HSE06 run on diamond cubic Si (space group Fd-3m, cubic), Sc at an interstitial site, charge +2, spin 1/2, about C3v symmetry, nucleus: Sc with 10 Si at 2.49 to 2.83 Å, part of the defect and with the most spin (remark: transition-metal guests' couplings missed their lab check; the orbital term is left out, and may be large) finished: principal ⁴⁵Sc hyperfine value (smallest in size) = 4.86 MHz, principal ⁴⁵Sc hyperfine value (middle in size) = -35.3 MHz, principal ⁴⁵Sc hyperfine value (largest in size) = -35.3 MHz, core-polarization part of the isotropic ⁴⁵Sc hyperfine coupling = -50.7 MHz